Calculated properties

Compound  Method  Remark  Result
P63/mmc Na3As(10-11) on P-62m SrP(10-10)  r2SCAN+rVV10 with HSE06 band edges  -  valence band offset ΔEv (positive if lower in SrP) -0.40 eV; conduction band offset ΔEc (positive if lower in SrP) -0.82 eV
tetragonal Sr2ZnN2(001) covered by rhombohedral RbYS2(11-20)  r2SCAN+rVV10 with HSE06 band edges  -  valence band offset ΔEv (positive if lower in Sr2ZnN2) -1.30 eV; conduction band offset ΔEc (positive if lower in Sr2ZnN2) 0.30 eV
cubic InAs(100) covered by tetragonal ZnSnAs2(100), lattice match 3  HSE  not checked against measurements  valence band offset ΔEv (positive if lower in InAs) 0.14 eV; conduction band offset ΔEc (positive if lower in InAs) 0.51 eV
tetragonal InGaAs2(100) [zincblende (110)] covered by orthorhombic OsAs2(101)  r2SCAN+rVV10 with HSE06 band edges  -  valence band offset ΔEv (positive if lower in InGaAs2) -0.14 eV; conduction band offset ΔEc (positive if lower in InGaAs2) 0.55 eV
monoclinic InTaO4(11-1) covered by rhombohedral Ba3Nb2O8(01-12)  r2SCAN+rVV10 with HSE06 band edges  -  valence band offset ΔEv (positive if lower in InTaO4) 0.06 eV; conduction band offset ΔEc (positive if lower in InTaO4) 0.89 eV
orthorhombic Si2N2O(010) covered by rhombohedral InF3(0001)  r2SCAN+rVV10 with HSE06 band edges  -  valence band offset ΔEv (positive if lower in Si2N2O) -3.45 eV; conduction band offset ΔEc (positive if lower in Si2N2O) -3.66 eV
tetragonal Ca3BN3(100) covered by hexagonal Ca5P3O12F(11-20)  r2SCAN+rVV10 with HSE06 band edges  -  valence band offset ΔEv (positive if lower in Ca3BN3) -4.63 eV; conduction band offset ΔEc (positive if lower in Ca3BN3) 1.63 eV
tetragonal Cu2ZnSnSe4(100) covered by orthorhombic Sr3Sn2O7(100)  r2SCAN+rVV10 with HSE06 band edges  -  valence band offset ΔEv (positive if lower in Cu2ZnSnSe4) -1.39 eV; conduction band offset ΔEc (positive if lower in Cu2ZnSnSe4) 1.98 eV
cubic BaO(100) covered by tetragonal ZrO2(001)  r2SCAN+rVV10 with HSE06 band edges  -  valence band offset ΔEv (positive if lower in BaO) -4.27 eV; conduction band offset ΔEc (positive if lower in BaO) -1.80 eV
I-42m Cu2CdSnS4(001) on Fm-3m LaN(100)  r2SCAN+rVV10 with HSE06 band edges  -  valence band offset ΔEv (positive if lower in LaN) -0.64 eV; conduction band offset ΔEc (positive if lower in LaN) -0.21 eV
tetragonal ZnGeP2(100) covered by cubic AlP(100), lattice match 3  r2SCAN+rVV10  not checked against measurements  valence band offset ΔEv (positive if lower in ZnGeP2) -0.68 eV; conduction band offset ΔEc (positive if lower in ZnGeP2) -0.20 eV
orthorhombic Y3GaO6(110) covered by cubic Bi4Ge3O12(110)  r2SCAN+rVV10 with HSE06 band edges  -  valence band offset ΔEv (positive if lower in Y3GaO6) 0.23 eV
cubic AlSb(100) covered by tetragonal CdZnTe2(001) [zincblende (100)], lattice match 2  r2SCAN+rVV10 with HSE06 band edges  not checked against measurements  valence band offset ΔEv (positive if lower in AlSb) -0.06 eV; conduction band offset ΔEc (positive if lower in AlSb) -0.09 eV
I-42d AgInS2(110) on F-43m ZnSe(110)  r2SCAN+rVV10  not checked against measurements  valence band offset ΔEv (positive if lower in ZnSe) 0.04 eV; conduction band offset ΔEc (positive if lower in ZnSe) -0.94 eV
rhombohedral SnSb2Te4(0001) covered by cubic ZrO2(111)  r2SCAN+rVV10 with HSE06 band edges  -  valence band offset ΔEv (positive if lower in SnSb2Te4) -2.60 eV; conduction band offset ΔEc (positive if lower in SnSb2Te4) 2.18 eV
SiC(110) (F-43m) covered by cubic ZnRh2O4(110)  r2SCAN+rVV10 with HSE06 band edges  -  valence band offset ΔEv (positive if lower in SiC) -0.03 eV; conduction band offset ΔEc (positive if lower in SiC) 0.68 eV
I-42d AgInS2(110) on F-43m AlAs(110)  r2SCAN+rVV10  not checked against measurements  valence band offset ΔEv (positive if lower in AlAs) -0.38 eV; conduction band offset ΔEc (positive if lower in AlAs) -1.27 eV
cubic Y3Al5O12(110) covered by rhombohedral Ba2BiSbO6(11-20)  r2SCAN+rVV10 with HSE06 band edges  -  valence band offset ΔEv (positive if lower in Y3Al5O12) 1.34 eV; conduction band offset ΔEc (positive if lower in Y3Al5O12) -2.21 eV
cubic Ho2O3(100) covered by cubic Sc4C3(100)  r2SCAN+rVV10 with HSE06 band edges  4f levels left out  valence band offset ΔEv (positive if lower in Ho2O3) 4.44 eV; conduction band offset ΔEc (positive if lower in Ho2O3) -0.13 eV
R-3m NaYS2(10-11) on I4/mmm Bi2O2Se(101)  r2SCAN+rVV10 with HSE06 band edges  -  valence band offset ΔEv (positive if lower in Bi2O2Se) -1.05 eV
cubic Sc4C3(100) covered by rhombohedral KPrO2(10-14)  r2SCAN+rVV10 with HSE06 band edges  4f levels left out  valence band offset ΔEv (positive if lower in Sc4C3) -4.13 eV; conduction band offset ΔEc (positive if lower in Sc4C3) -0.07 eV
cubic BeTe(110) covered by cubic Si(110)  r2SCAN+rVV10 with HSE06 band edges  -  valence band offset ΔEv (positive if lower in BeTe) 0.25 eV; conduction band offset ΔEc (positive if lower in BeTe) -1.02 eV
orthorhombic P(010) covered by hexagonal MoSe2(0001)  r2SCAN+rVV10 with HSE06 band edges  -  valence band offset ΔEv (positive if lower in P) -0.86 eV; conduction band offset ΔEc (positive if lower in P) 0.15 eV
cubic PrN(100) covered by tetragonal Si3Ge(112) [diamond structure (110)]  r2SCAN+rVV10 with HSE06 band edges  4f levels left out  valence band offset ΔEv (positive if lower in PrN) 0.51 eV; conduction band offset ΔEc (positive if lower in PrN) 0.92 eV